{"formula": "infinite-layer SrCuO₂", "case": "+3.6% uniaxial deformation along [110]", "xc": "MACE-MPA-0 (machine-learned potential)", "total energy per atom referenced to zero strain [meV atom⁻¹]": 12.82, "uniaxial tensile stress (negative in compression) [GPa]": 8.307}
{"formula": "SnSi₅", "sg": "#156", "case": "+3% (0001) biaxial strain", "xc": "GFN1-xTB (tight binding)", "total energy per atom referenced to zero strain [meV atom⁻¹]": 18.28, "average of the two in-plane principal stresses (tension taken as positive) [GPa]": 3.887}
{"formula": "open-framework Si (Si24)", "sg": "Cmcm", "case": "-0.8% uniaxial strain along [010]", "xc": "spline MEAM (force field)", "total energy per atom referenced to zero strain [meV atom⁻¹]": 0.953, "uniaxial tensile stress (negative in compression) [GPa]": -1.795}
{"formula": "WInO₄", "sg": "#14", "case": "-2.4% uniaxial deformation along [100]", "xc": "SevenNet-0 (machine-learned potential)", "total energy per atom referenced to zero strain [meV atom⁻¹]": 1.464, "uniaxial tensile stress (negative in compression) [GPa]": -1.490}
{"formula": "Ba₂LuPO₆", "sg": "#225", "case": "+1.6% biaxial (001) strain at constant perpendicular cell length", "xc": "r2SCAN meta-GGA", "total energy per atom referenced to zero strain [meV atom⁻¹]": 7.715, "average of the two in-plane principal stresses (tension taken as positive) [GPa]": 5.858}
{"formula": "Zr₂CoSi₂", "sg": "#12", "case": "-0.8% uniaxial deformation along [010]", "xc": "PET-MAD-S 1.6 (machine-learned potential)", "total energy per atom referenced to zero strain [meV atom⁻¹]": 0.508, "uniaxial tensile stress (negative in compression) [GPa]": -1.258}
{"formula": "GeSi3C3Sn", "sg": "Cm", "case": "+1% biaxial strain in the (010) plane", "xc": "r2SCAN meta-GGA", "total energy per atom referenced to zero strain [meV atom⁻¹]": 2.897, "average of the two in-plane principal stresses (tension taken as positive) [GPa]": 3.399}
{"formula": "Sr₃Ga₃Ge₂SbO₁₄", "sg": "#150", "case": "+3% biaxial (0001) strain at constant perpendicular cell length", "xc": "GGA-PBEsol", "total energy per atom referenced to zero strain [meV atom⁻¹]": 15.36, "average of the two in-plane principal stresses (tension taken as positive) [GPa]": 5.710}
{"formula": "normal spinel MgAl₂O₄", "case": "+1.6% uniaxial deformation along [110]", "xc": "GGA-PBEsol", "total energy per atom referenced to zero strain [meV atom⁻¹]": 1.839, "uniaxial tensile stress (negative in compression) [GPa]": 4.028}
{"formula": "moganite (SiO₂)", "case": "+3% biaxial (100) strain at constant perpendicular cell length", "xc": "GGA-PBEsol", "total energy per atom referenced to zero strain [meV atom⁻¹]": 3.073, "average of the two in-plane principal stresses (tension taken as positive) [GPa]": 1.176}
{"formula": "In3GaSe2S2", "sg": "R3m", "case": "-1.5% uniaxial strain along [11-20]", "xc": "r2SCAN+D3(BJ)", "total energy per atom referenced to zero strain [meV atom⁻¹]": 1.403, "uniaxial tensile stress (negative in compression) [GPa]": -1.133}
{"formula": "MoZn₂Al", "sg": "#123", "case": "+1.5% [100]/[001] shear strain", "xc": "PET-OMAD-S (machine-learned potential)", "total energy per atom referenced to zero strain [meV atom⁻¹]": 1.048, "shear stress component [GPa]": 1.570}
{"formula": "ScAlN2", "sg": "P4/mmm", "case": "+1.6% biaxial strain in the (001) plane, other dimensions held", "xc": "r2SCAN meta-GGA", "total energy per atom referenced to zero strain [meV atom⁻¹]": 8.040, "average of the two in-plane principal stresses (tension taken as positive) [GPa]": 8.063}
{"formula": "RbIn2TlSe4", "sg": "P-6m2", "case": "-1% biaxial strain in the (10-10) plane", "xc": "r2SCAN meta-GGA", "total energy per atom referenced to zero strain [meV atom⁻¹]": 1.303, "average of the two in-plane principal stresses (tension taken as positive) [GPa]": -0.754}
{"formula": "AlSb", "sg": "#194", "case": "+1% (0001) biaxial strain", "xc": "rMS-RPBEl", "remark": "doubtful", "total energy per atom referenced to zero strain [meV atom⁻¹]": 1.428}
{"formula": "Sn2O3", "sg": "R-3", "case": "+2.4% biaxial strain in the (0001) plane, other dimensions held", "xc": "DFT-LDA", "remark": "doubtful: it relaxed to a cell whose proportions differ from the given one's by over 8%", "total energy per atom referenced to zero strain [meV atom⁻¹]": 11.74, "average of the two in-plane principal stresses (tension taken as positive) [GPa]": 4.646}
{"formula": "KGaSnS₄", "sg": "#82", "case": "+0.75% (001) biaxial strain", "xc": "rev-vdW-DF2", "total energy per atom referenced to zero strain [meV atom⁻¹]": 0.400, "average of the two in-plane principal stresses (tension taken as positive) [GPa]": 0.302}
{"formula": "CsY₂TlSe₄", "sg": "#187", "case": "+0.5% uniaxial deformation along [0001]", "xc": "r2SCAN meta-GGA", "total energy per atom referenced to zero strain [meV atom⁻¹]": 0.151, "uniaxial tensile stress (negative in compression) [GPa]": 0.315}
{"formula": "Cd3Zn4Se7", "sg": "R3m", "case": "+1% biaxial strain in the (0001) plane", "xc": "GGA-PBEsol", "total energy per atom referenced to zero strain [meV atom⁻¹]": 1.540, "average of the two in-plane principal stresses (tension taken as positive) [GPa]": 0.989}
{"formula": "YScIn₂N₄", "sg": "#99", "case": "+2% biaxial (001) strain at constant perpendicular cell length", "xc": "vdW-DF3-opt1", "total energy per atom referenced to zero strain [meV atom⁻¹]": 11.26, "average of the two in-plane principal stresses (tension taken as positive) [GPa]": 6.955}
{"formula": "Cd₄MgS₄Se", "sg": "#160", "case": "+2.4% biaxial (11-20) strain at constant perpendicular cell length", "xc": "r2SCAN+D3(BJ)", "total energy per atom referenced to zero strain [meV atom⁻¹]": 11.70, "average of the two in-plane principal stresses (tension taken as positive) [GPa]": 2.969}
{"formula": "TiSnS₄", "sg": "#156", "case": "-2% (0001) biaxial strain", "xc": "r2SCAN+D3(BJ)", "total energy per atom referenced to zero strain [meV atom⁻¹]": 9.703, "average of the two in-plane principal stresses (tension taken as positive) [GPa]": -3.776}
{"formula": "B1 AlN", "case": "-3% biaxial (110) strain at constant perpendicular cell length", "xc": "GGA-PBEsol", "total energy per atom referenced to zero strain [meV atom⁻¹]": 35.64, "average of the two in-plane principal stresses (tension taken as positive) [GPa]": -24.32}
{"formula": "LiScNiSi", "sg": "#216", "case": "+2.4% biaxial (001) strain at constant perpendicular cell length", "xc": "GGA-PBEsol", "total energy per atom referenced to zero strain [meV atom⁻¹]": 11.93, "average of the two in-plane principal stresses (tension taken as positive) [GPa]": 5.967}
{"formula": "wurtzite CdS", "sg": "#186", "case": "+0.5% uniaxial deformation along [1-100]", "xc": "Stillinger-Weber (force field)", "total energy per atom referenced to zero strain [meV atom⁻¹]": 0.203, "uniaxial tensile stress (negative in compression) [GPa]": 0.523}
{"formula": "SbNbO₄", "sg": "#36", "case": "+1.6% (001) biaxial strain", "xc": "PET-MAD-S 1.6+D3(BJ) (machine-learned potential)", "total energy per atom referenced to zero strain [meV atom⁻¹]": 4.715, "average of the two in-plane principal stresses (tension taken as positive) [GPa]": 3.416}
{"formula": "PtS", "sg": "P42/mmc", "case": "+0.75% shear strain between [001] and [100]", "xc": "PET-OMat-S (machine-learned potential)", "total energy per atom referenced to zero strain [meV atom⁻¹]": 0.129, "shear stress component [GPa]": 0.262}
{"formula": "Ga₃Al₃P₂Sb₄", "sg": "#156", "case": "-1.5% uniaxial deformation along [11-20]", "xc": "PET-OMat-S (machine-learned potential)", "total energy per atom referenced to zero strain [meV atom⁻¹]": 1.627, "uniaxial tensile stress (negative in compression) [GPa]": -1.257}
{"formula": "SiP", "sg": "#166", "case": "+2% biaxial (0001) strain at constant perpendicular cell length", "xc": "rev-vdW-DF2", "total energy per atom referenced to zero strain [meV atom⁻¹]": 9.763, "average of the two in-plane principal stresses (tension taken as positive) [GPa]": 3.702}
{"formula": "alpha-Mg₂C₃", "case": "-3.6% (001) biaxial strain", "xc": "r2SCAN meta-GGA", "total energy per atom referenced to zero strain [meV atom⁻¹]": 20.46, "average of the two in-plane principal stresses (tension taken as positive) [GPa]": -7.107}
{"formula": "ordered Hf₀.₅Ti₀.₅Al", "sg": "#123", "case": "+4.5% [001]/[110] shear strain", "xc": "PET-MAD-S 1.6 (machine-learned potential)", "total energy per atom referenced to zero strain [meV atom⁻¹]": 11.66, "shear stress component [GPa]": 4.770}
{"formula": "fergusonite LaNbO₄", "case": "-2.4% (001) biaxial strain", "xc": "PET-OMAD-S (machine-learned potential)", "total energy per atom referenced to zero strain [meV atom⁻¹]": 5.966, "average of the two in-plane principal stresses (tension taken as positive) [GPa]": -2.927}